{"formula": "CuInHfSeS2", "sg": "Cmcm", "xc": "DFT-r2SCAN", "magnitude of the In quadrupole coupling constant [MHz]": 61.9, "highest In NQR frequency [MHz]": 9.58, "V_zz at the Hf nucleus [×10²¹ V/m²]": 11.3, "asymmetry parameter of the electric field gradient at Hf": 0.04, "magnitude of the Hf quadrupole coupling constant [MHz]": 919, "highest Hf NQR frequency [MHz]": 197}